Simulation summary

Li4CuNCl2 (Immm) by PBEsol → harmonic average of the effective mass of holes over crystal directions 1.020 m₀, isotropic shear modulus μ (Hill approximation) 22.88 GPa, Young's modulus (Voigt–Reuss–Hill average) 57.79 GPa, frequency of the highest optical mode at Γ in the computed cell 817.6 cm^-1, Poisson's ratio from the Hill-averaged bulk and shear moduli 0.263, longitudinal wave velocity of the polycrystalline aggregate 5.458 km s⁻¹
K2PtCl6-type K2SiH6 by PET-OMAD-S (machine-learned potential) → volume per atom 12.5 Å^3/atom
MgSe2 (C2/m) by HSE06 (remark: doubtful: it relaxed to a cell whose proportions differ from the given one's by over 8%) → volume per atom 24.7 Å^3/atom
InGaSb (P63/mmc) by TM → volume per atom 22.9 Å^3/atom
RbSnSb (R3m) by MVS → calculated E_g (direct) 1.353 eV
BaAuCuGe2 (I-4m2) by PET-OMat-S (machine-learned potential) (remark: without LO-TO splitting) → ω_max(Γ) 173 cm^-1
Nb6C3N (R3) by optB88-vdW (remark: doubtful: it includes the strain energy of another functional's geometry) → formation energy per atom -0.73 eV/atom
InAl2B2N5 (Imm2) by SOGGA11 → volume per atom 9.1 Å^3/atom